Formula & Symmetry & System & Theory & Remark & Result \\
\hline
gas-phase reaction AlCl2(OMe) → AlHCl2 + HCHO & - & - & transition-state theory on r²SCAN-D4//PBE0-D3(BJ) & not checked against measurements; the saddle lies below the separated products & log10 of the high-pressure rate constant in s⁻¹ (200 °C) -6.8; log10 of the high-pressure rate constant in s⁻¹ (300 °C) -3.1; log10 of the high-pressure rate constant in s⁻¹ (400 °C) -0.7 \\
β-Si$_3$N$_4$(0001) with surface group densities of 6.0 nm⁻² for NH$_2$ and 6.0 nm⁻² for NH & - & etch step (*N)2(*NH)SiCl + HF(g) + H2O(g) → (*N)2(*NH)SiF + HCl(g) + H2O(g) (HF replacing Cl, with H2O as the proton's relay), 1.50 nm² cell & rev-vdW-DF2//r²SCAN+rVV10 & r2SCAN+rVV10 missed its lab check on barriers & activation barrier (from the adsorbed state) 1.52 eV; transition-state energy (relative to the separated reactants) 0.43 eV; reverse barrier (from the adsorbed products) 1.65 eV \\
TiN (100), bare & - & reaction Hf(MeCp)2Me(OMe) → C14H19HfO* + H* (by C-H scission, with the H going to the surface's N; Hf(MeCp)2Me(OMe) = methoxo(methyl)bis(methylcyclopentadienyl)hafnium), 1.16 nm² cell & rev-vdW-DF2//r²SCAN+rVV10 & not checked against measurements & reaction energy (from the separated reactants to the adsorbed products) -0.15 eV \\
Co/Si-terminated CoSi(100) with one Co atom 0.9 Å below the surface replaced by Ru & - & - & RPBE on rescaled rev-vdW-DF2 geometries & the same calculation in rev-vdW-DF2 missed its lab check on pure metals & segregation energy (from the like site 4.3 Å deep, negative if this site is favored) -0.35 eV \\
reaction SiCl* + H* → HCl* + Si* on Mo/Si-terminated tetragonal MoSi2(110) & - & - & RPBE//rev-vdW-DF2 & not checked against measurements & reaction energy (each species adsorbed separately) 0.91 eV \\
free-standing ($\bar{1}$11) slab of monoclinic (P21/c) Hf$_{0.5}$Zr$_{0.5}$O$_2$ with 6 cation layers & - & Hf and Zr in alternate planes, 2×1 cell, bare & r²SCAN+rVV10 & not checked against measurements & mean bond length in cation layer 1 (counted from the surface, mean of both faces) 2.115 Å; mean bond length in cation layer 2 (counted from the surface, mean of both faces) 2.133 Å; mean bond length in cation layer 3 (counted from the surface, mean of both faces) 2.133 Å \\
HfCp(NMe2)3 adsorbed on hydroxylated monoclinic HfO2(-111), with 2.3 terminal OH and 2.3 bridging OH per nm² & - & coverage 0.76 per nm², intact & r²SCAN+rVV10 & - & shortest bond from adsorbate N to surface Hf 2.40 Å; shortest hydrogen bond (O-H···N, from the surface's H to the acceptor) 2.12 Å; largest change in Hf-N bond length on adsorption 0.144 Å; largest change in C-N bond length on adsorption 0.041 Å; largest change in Hf-C bond length on adsorption -0.034 Å \\
dissociation of adsorbed cyclo[CH$_2$CHCHCHCHCH] into adsorbed C$_6$H$_6$ and H on the Ni(111) surface & - & - & RPBE//rev-vdW-DF2 & - & activation barrier from the adsorbed reactant 0.48 eV \\
wurtzite ZnO & #186 & pair made of a substitutional aluminum impurity at the zinc site and a zinc vacancy (AlZn–VZn), charge 0, spin 1/2, about C1 symmetry, nucleus: O with 4 Zn at 1.97 to 1.99 Å, 3.0 Å from the atom with the most spin & HSE06 hybrid DFT & - & isotropic ¹⁷O hyperfine coupling a -3.94 MHz; axial ¹⁷O hyperfine coupling b (A∥ = a + 2b) -5.39 MHz; quadrupole coupling eQVzz/h of ¹⁷O -0.47 MHz; field-gradient asymmetry η 0.58; net spin on the atom (in its Voronoi cell) 0.029 electrons; net s spin on the atom (in its PAW sphere) 0.001 electrons \\
sinoite (Si$_2$N$_2$O) & - & substitutional copper impurity at the silicon site (CuSi), charge -1, spin 1, about C1 symmetry, nucleus: Cu with 1 O at 1.82 Å and 3 N at 1.87 to 1.91 Å, part of the defect and with the most spin & HSE06 hybrid DFT & not checked against measurements & quadrupole coupling eQVzz/h of ⁶³Cu -50.1 MHz; field-gradient asymmetry η 0.62 \\
a-InGaZnO (In:Ga:Zn = 5:1:3) & - & In atom (neighbours O at 2.20, 2.23, 2.23, 2.25, 2.30 and 2.44 Å; H at 1.88 Å; nearest metal Zn at 3.08 Å; 1.88 Å from the defect) at interstitial H (charge -1; as H on metal; nearest metals In at 1.9 Å, In at 1.9 Å, In at 2.5 Å, In at 2.8 Å and Zn at 3.3 Å) & r2SCAN meta-GGA & not checked against measurements; a learned potential made the glass; usually not the lowest form at this charge; without the cell's charged background, about 0.2 eV higher per unit of positive charge; with the core hole its sign may differ & initial-state In 1s binding-energy shift (relative to its element's mean in the defect-free film) 0.03 eV; initial-state In 1s binding-energy shift (relative to the same atom without the defect) 0.16 eV \\
V_O defect in the interface region of a-HfO$_2$ on a-In$_2$O$_3$ & - & 6.5 Å into the amorphous In2O3 from interface 2, total charge +1, reaction: H in the O vacancy → the vacancy + H on a nearby anion & r2SCAN meta-GGA & one path at one site in one model; only H's modes are counted; not checked against measurements & zero-point correction to the forward barrier (with hydrogen) -0.051 eV; zero-point correction to the forward barrier (with deuterium) -0.036 eV; zero-point correction to the reverse barrier (with hydrogen) -0.196 eV; zero-point correction to the reverse barrier (with deuterium) -0.139 eV; zero-point correction to the reaction energy (with hydrogen) 0.145 eV; zero-point correction to the reaction energy (with deuterium) 0.102 eV \\
orthorhombic Hf$_{0.5}$Zr$_{0.5}$O$_2$ sandwiched between two TiN(111) electrodes with 5.6 extra O/nm² & - & added C atom (bonded to 3 Ti at 2.08 to 2.21 Å and 2 Hf at 2.12 to 2.24 Å; 1.4 Å outside the electrode's outer plane that the polarization points towards) at C on O's site (1.4 Å outside the electrode's outer plane that the polarization points towards) in a stack & r²SCAN ΔSCF & atoms' shifts narrowly missed their lab check; one small model of the interface; the oxide has a head-to-head domain wall; the oxide's binding energies are probably too high & core-level C 1s binding energy (from the Fermi level, calibrated to one measured line) 282.13 eV \\
PtAl$_2$ intermetallic & #225 & fluorite-type structure, in tension along [110], other stresses relaxed & r2SCAN meta-GGA & - & strain energy (at 15% tensile strain) 174.0 meV/atom; strain energy (at 17.5% tensile strain) 231.1 meV/atom \\
Nb(SH)$_2$(g) dissociating to Nb(SH)(g) and SH(g) & - & - & ωB97M-V//ωB97X-D3(BJ) & not checked against measurements & bond dissociation energy at 0 K 3.69 eV \\
OH-terminated amorphous SiO$_2$ (4.1 OH nm⁻²) & - & dimethylbis(methylcyclopentadienyl)hafnium adsorbed on a full inhibitor layer of (dimethylamino)trimethylsilane (bound by SiMe3(NMe2) + H* → SiC3H9* + C2H7N; 2.8 per nm²), less one molecule per cell,, 1.45 nm² cell & transition-state theory on optB88-vdW//r²SCAN+rVV10 & not checked against measurements; one patch of a glass that a learned potential made; the slab has a lower form; with estimated vibrations & Arrhenius activation energy of molecular desorption (250 °C) 1.01 eV; log10 of the rate constant of molecular desorption in s⁻¹ (150 °C) 6.3; log10 of the rate constant of molecular desorption in s⁻¹ (250 °C) 8.6; log10 of the rate constant of molecular desorption in s⁻¹ (350 °C) 10.2 \\
gaseous TaBr2 & - & name: tantalum dibromide & ωB97M-V without VV10//ωB97X-D3(BJ) & not checked against measurements; a ground state's spin is unsure & mean static electronic polarizability 13.4 Å³ \\
Si$_2$H$_6$(ads) → SiH$_3$SiH$_2$(ads) + H(ads) on Mo(110) at a Si precoverage of 10.7 nm⁻² & - & 1.12 nm² cell & RPBE//rev-vdW-DF2 & - & reverse activation barrier from the separately adsorbed products 1.26 eV; energy of the transition state relative to the gas-phase reactant 0.49 eV \\
amorphous InGaZnO4 of low density (5.24 g/cm³) & - & Ga atom (neighbours O at 1.79, 1.82 and 1.82 Å; nearest metal Ga at 3.27 Å; 1.83 Å from the defect) at an O vacancy (charge +1; the missing O was bonded to 2 Ga and 1 Zn; nearest metals Ga at 1.7 Å, Ga at 1.8 Å, Zn at 3.3 Å, Ga at 3.9 Å and In at 3.9 Å) & r2SCAN meta-GGA & a learned potential made the glass; this form is never the stable one in HSE06 & net s spin on the atom (in its PAW sphere) 0.017 electrons; net p spin on the atom (in its PAW sphere) 0.032 electrons; net d spin on the atom (in its PAW sphere) 0.011 electrons \\
HfN & Fm-3m & Si migration by the vacancy mechanism, on N's site, paired with a vacancy of N, rich limits set by the pure elements or spontaneous vacancies, ignoring other compounds & PBEsol on r²SCAN geometries & the same calculation in r2SCAN missed its lab check; diffusion in real samples may be far faster & activation energy of diffusion with equilibrium vacancies (Hf-rich) 3.40 eV; activation energy of diffusion with equilibrium vacancies (N-rich) 5.29 eV \\
hydroxylated α-Al$_2$O$_3$(0001) (15.3 bridging OH/nm²) & - & band of the bend of OH bonded to two Al (one mode per cell) at the reacting site after the step O-HfCl3* + H2O → O-HfCl2(OH)* + HCl (earlier: HfCl4 binds at O-H and loses Cl as HCl), 1.4 nm² cell & DFT (PBEsol) & not checked against measurements; the product may have lower forms & infrared intensity (per cell, field normal to the surface) 14 km/mol \\
SiHCl* → SiH* + Cl* on the Si-terminated TaSi$_2$(10$\bar{1}$2) surface & - & - & optB88-vdW//rev-vdW-DF2 & not checked against measurements & reaction energy (each species adsorbed separately) -0.40 eV \\
decomposition of *AlH(CH$_3$)$_2$ to *AlH(CH$_3$) and *CH$_3$ over Al-terminated θ-CuAl$_2$(001) already covered by 21.9 Cu adatoms per nm² & - & 1.46 nm² cell & harmonic transition-state theory on RPBE//rev-vdW-DF2 & the layer has a lower arrangement that the search missed; the surface itself rearranges; counts from the reactant's rearranged layer; the top may be too high, as its layer is in a higher form than the reactant's; the layer is metastable & log10 of the reaction probability per collision from the gas (300 °C) -2.1 \\
the reaction CH3C(C)C(C)CH* → CH2C(C)C(C)CH* + H* on Ru(10-11) & - & - & harmonic transition-state theory on RPBE//rev-vdW-DF2 & - & log10 of the forward rate constant in s⁻¹ (200 °C) 6.1; log10 of the forward rate constant in s⁻¹ (300 °C) 7.2; log10 of the forward rate constant in s⁻¹ (400 °C) 8.0; log10 of the backward rate constant in s⁻¹ (300 °C, per site at unit coverages) 6.3 \\
lone Cs atom on a substrate-free pristine hexagonal bilayer SiO$_2$ membrane & - & where it lands, in a periodic sheet of 84 atoms & HSE06+rVV10 on r²SCAN+rVV10 geometries & - & highest filled level relative to the vacuum (on the atom's side) -1.96 eV; lowest empty level relative to the vacuum (on the atom's side) -1.81 eV \\
LaSi$_2$ (lanthanum silicide) & #141 & stoichiometric crystal & RPBE + transition-state theory with r²SCAN vibrations & the same calculation in r2SCAN missed its lab check on diffusion in compounds; leaves out a mechanism that could be faster; a lower path may exist & Arrhenius activation energy at 300 °C of the net-transport (not tracer) diffusivity of Si (along c) 1.19 eV; log10 of the net-transport (not tracer) diffusivity of Si in cm²/s at 100 °C (along c) -17.9; log10 of the net-transport (not tracer) diffusivity of Si in cm²/s at 300 °C (along c) -12.2; log10 of the net-transport (not tracer) diffusivity of Si in cm²/s at 400 °C (along c) -10.7 \\
wurtzite AlN & - & hydrogen interstitial ($\mathrm{H_{i}}$), net spin 0 μB at charge +1 and 1 μB at charge 0, in a metastable form at charge 0 & HSE06 hybrid DFT & one charge is never the lowest (negative U); such barriers missed their lab check, and real ones can be far lower & classical capture barrier from the configuration-coordinate curves (hole capture at charge 0) 2.25 eV \\
an O vacancy in amorphous In-Ga-Zn oxide (In:Ga:Zn = 10:1:1) & - & mean over sites, Fermi level at the conduction band minimum, against ½O2 & DD-PBE0 & a learned potential made the glass; not checked against measurements; some of its traps are shallow in r2SCAN, and may ionise in a larger cell & formation energy (charge 0) 3.27 eV \\
amorphous ZrO$_2$ capacitor with TiN(001) electrodes and 5.2 excess O atoms per nm² & - & Ti atom (bonded to 3 O at 1.92 to 2.08 Å and 4 N at 2.24 to 2.37 Å; bonded to the added O; 0.6 Å outside the electrode's outer plane) at interstitial O (1.7 Å into the amorphous ZrO2 from the electrode's outer plane) in a stack & r²SCAN ΔSCF & atoms' shifts narrowly missed their lab check; one small model of the interface; includes a wider rearrangement of the stack; atoms move off their sites & core-level Ti 2p3/2 binding energy (from the Fermi level, calibrated to one measured line) 456.46 eV; core-level Ti 2p binding-energy shift (relative to the mean line inside the electrode without the defect) 1.38 eV \\
[Co(OH)$_3$(H$_2$O)$_2$]− in water & - & trigonal bipyramidal, quartet & B3LYP-D4/C-PCM with 12 explicit outer waters & - & mean bond length from Co to hydroxide 1.981 Å; mean bond length from Co to water 2.349 Å; mean number of hydrogen bonds donated to the outer waters 6; mean number of hydrogen bonds accepted from the outer waters 8 \\
c-Si & - & pair made of germanium at a substitutional site and selenium at a substitutional site (GeSi–SeSi), charge +2, atom: Ge with 3 Si at 2.39 Å and 1 Se at 2.62 Å, part of the defect & r²SCAN ΔSCF & such values missed their lab check; one k-point can split like atoms by about 0.3 eV; less sure, as charge may have moved towards the hole & core-level Ge 2p binding-energy shift (relative to Ge on Si's site at charge 0) 1.30 eV; final-state (screening) part of the Ge 2p shift (relative to Ge on Si's site at charge 0) -0.04 eV \\
YIrGe2 & Immm & r2SCAN structure, axes a < b < c & r2SCAN meta-GGA & - & product ρλ of resistivity and mean free path (constant mean free path, along a) 13.4 ×10⁻¹⁶ Ω m²; product ρλ of resistivity and mean free path (constant mean free path, along b) 52.2 ×10⁻¹⁶ Ω m²; product ρλ of resistivity and mean free path (constant mean free path, along c) 44.9 ×10⁻¹⁶ Ω m²; product ρλ of resistivity and mean free path (constant mean free path, from the conductivity's mean over directions) 25.8 ×10⁻¹⁶ Ω m² \\